First-principles data

formula  symmetry  functional  result
HfZr2As3  Immm  r2SCAN  shortest Hf–As bond length 2.69 Å; shortest Zr–As bond length 2.72 Å
Sr2LaZn9  R-3m  r2SCAN  shear modulus μ 21.7 GPa; E-modulus 57.7 GPa; Poisson's coefficient ν 0.33; density 6.26 g cm⁻³; hydrostatic bulk modulus 57.0 GPa; A^U 0.60